Computed values

| compound | case | method | C–O bond length [Å] | O–H bond length [Å] | shortest C–H bond length [Å] | longest C–H bond length [Å] | internuclear separation R(C–C) [Å] | C–F bond length [Å] |
|---|---|---|---|---|---|---|---|---|
| gaseous CF3CH2OH | name: 2,2,2-trifluoroethanol | ωB97X-D3(BJ) | 1.403 | 0.963 | 1.091 | 1.096 | 1.521 | 1.344 |